DFT results

r²SCAN with HSE06 band edges predicts that H_i in tilasite (CaMg(AsO4)F) (growth conditions giving the lowest defect formation energy) has a midgap formation energy of 0.87 eV.
r²SCAN with HSE06 band edges gives F_O in scheelite hafnium germanate (growth conditions giving the lowest defect formation energy) a midgap formation energy of 0.51 eV.
r²SCAN with HSE06 band edges gives N_O in Au1 Cu1 Ga2 O4 in P-6m2 (2h site at (1/3, 2/3, 0.32), under growth conditions most favorable to the defect) a midgap formation energy of 2.87 eV.
r²SCAN with HSE06 band edges gives K on Ba's site in BaZnF4 in Cmc21 (in the growth that favours it most) (remark: further charges may be stable) a midgap formation energy of -1.19 eV.